First-principles data

## a-Si0.84Mg0.1P0.06O1.93
r²SCAN+rVV10 results
remark: a learned potential made the glass; this method failed its lab check; its conductivities tend to be low
κAF at room temperature: 0.874 W/mK
300 K thermal diffusivity: 0.507 mm²/s

## a-Ge29Sb18Se53
r²SCAN+rVV10 results
remark: a learned potential made the glass; this method failed its lab check; its conductivities tend to be low
κAF at room temperature: 0.163 W/mK
300 K thermal diffusivity: 0.119 mm²/s

## amorphous Hf71Al29 oxynitride with 10% N
r²SCAN+rVV10 results
remark: a learned potential made the glass; this method failed its lab check; its conductivities tend to be low
κAF at room temperature: 0.858 W/mK
300 K thermal diffusivity: 0.334 mm²/s

## a-Zr0.57Ti0.22Y0.21O1.895
r²SCAN+rVV10 results
remark: a learned potential made the glass; this method failed its lab check; its conductivities tend to be low
κAF at room temperature: 1.04 W/mK
300 K thermal diffusivity: 0.414 mm²/s

## amorphous Sn54Ga23In14Zn9 oxide
r²SCAN+rVV10 results
remark: a learned potential made the glass; this method failed its lab check; its conductivities tend to be low
κAF at room temperature: 0.842 W/mK
300 K thermal diffusivity: 0.332 mm²/s

## a-Ge21S44Te35
r²SCAN+rVV10 results
remark: a learned potential made the glass; the alloy has partly unmixed; this method failed its lab check; its conductivities tend to be low
κAF at room temperature: 0.149 W/mK
300 K thermal diffusivity: 0.121 mm²/s

## amorphous Zn75Sn20In5 oxide
r²SCAN+rVV10 results
remark: a learned potential made the glass; this method failed its lab check; its conductivities tend to be low
κAF at room temperature: 0.774 W/mK
300 K thermal diffusivity: 0.289 mm²/s

## a-Ti0.79Pb0.21O1.79
r²SCAN+rVV10 results
remark: a learned potential made the glass; this method failed its lab check; its conductivities tend to be low
κAF at room temperature: 0.912 W/mK
300 K thermal diffusivity: 0.375 mm²/s

## a-As10Ge34Se30Te26
r²SCAN+rVV10 results
remark: a learned potential made the glass; this method failed its lab check; its conductivities tend to be low
κAF at room temperature: 0.147 W/mK
300 K thermal diffusivity: 0.112 mm²/s

## a-Ga8Si29Te63
r²SCAN+rVV10 results
remark: a learned potential made the glass; this method failed its lab check; its conductivities tend to be low
κAF at room temperature: 0.120 W/mK
300 K thermal diffusivity: 0.110 mm²/s

## amorphous Hf40Y23Al21Zr16 oxynitride with 7% N
r²SCAN+rVV10 results
remark: a learned potential made the glass; this method failed its lab check; its conductivities tend to be low
κAF at room temperature: 0.871 W/mK
300 K thermal diffusivity: 0.350 mm²/s

## a-As7Ge7Sb23Te63
r²SCAN+rVV10 results
remark: a learned potential made the glass; this method failed its lab check; its conductivities tend to be low
κAF at room temperature: 0.150 W/mK
300 K thermal diffusivity: 0.127 mm²/s